Simulation summary

Si(NHSiH3)2(NH2)-NHSiH3 + HF reaction in water (Si–N bond breaking, silicon nitride cluster model), 3 additional explicit H₂O, etchant at 1 mol L⁻¹, associative reaction path
functional: ωB97M-V/SMD//B3LYP-D4
remark: this method missed its lab check
Gibbs energy of the product complex relative to the separated reactants (25 °C): -73.3 kJ/mol

grain-boundary diffusion of B along the Σ11 (113)[1-10] symmetric tilt boundary of fcc Rh
functional: RPBE
remark: the same calculation in r2SCAN missed its lab check
activation energy including any defect formation (along [1-10]): 1.81 eV
activation energy including any defect formation (along [33-2]): 2.13 eV
activation energy in the easiest direction minus the bulk's: -0.24 eV
activation energy in the easiest direction minus the bulk's, plus the segregation energy: -0.99 eV

SiO2(101) surface (α-cristobalite) bearing 4.9 OH/nm² as single silanols, reaction O-SiH3* + N2O → O-SiH2(OH)* + N2 (oxidant's insertion; following O-H* + SiH3(NiPr2) → O-SiH3* + HNiPr2; the grafted Si is bonded to one O of the surface), 1.63 nm² simulation cell
functional: r²SCAN+rVV10
remark: not checked against measurements
activation barrier (from the adsorbed state): 2.05 eV
transition-state energy (relative to the separated reactants): 1.76 eV
reverse barrier (from the adsorbed products): 5.99 eV
overall barrier (largest rise from any state to a later one, desorption included): 2.05 eV

amorphous 1:1:2 indium-gallium-zinc oxide, Zn atom (bonded to 4 O; 3.48 Å from the defect) at interstitial H (charge -1; as H on metal; nearest metals Ga at 1.7 Å, In at 1.9 Å, Zn at 2.7 Å, In at 3.1 Å and Zn at 3.2 Å)
functional: r2SCAN
remark: not checked against measurements; a learned potential made the glass; usually not the lowest form at this charge; without the cell's charged background, about 0.2 eV higher per unit of positive charge; with the core hole its sign may differ
initial-state Zn 1s binding-energy shift (relative to its element's mean in the defect-free film): 0.58 eV
initial-state Zn 1s binding-energy shift (relative to the same atom without the defect): -0.04 eV

amorphous InGaZnO4 of low density (5.24 g/cm³), O atom (bonded to 1 In, 1 Ga and 2 Zn; 2.93 Å from the defect) at interstitial H (charge +1; as a hydroxyl; nearest metals Zn at 2.4 Å, In at 2.6 Å, In at 2.9 Å, In at 3.1 Å and Ga at 3.2 Å)
functional: LAK on r²SCAN geometries
remark: such values missed their lab check; a learned potential made the glass; the sign means little, as η is near 1
quadrupole coupling C_Q of ¹⁷O: 2.11 MHz

H/Si(001)-(2×1), reaction H(g) + H* → H2(g) (abstraction by a radical) at a surface Si atom, 2.36 nm² simulation cell
functional: r²SCAN+rVV10
zero-point correction to the reaction energy (from the separated reactants to the separated products): 0.06 eV

the reaction IrCp(CO)2(g) + 29/2 H2O2(g) → Ir(s) + 7 CO2(g) + 17 H2O(g)
functional: rev-vdW-DF2
remark: this method missed its lab check, putting depositions too far uphill
electronic reaction energy: -46.34 eV
reaction free energy with each gas at 1 bar (200 °C): -51.82 eV
reaction free energy with each gas at 1 bar (300 °C): -52.91 eV
reaction free energy with each gas at 1 bar (400 °C): -53.97 eV

SiCl2CH3* → CH3* + SiCl2* on Mo(110)
functional: rev-vdW-DF2
remark: this method missed its lab check; the barrier may be far too high, as the path may not begin at the reactant's lowest pose; further bonds break past the saddle
activation barrier from the adsorbed reactant: 2.47 eV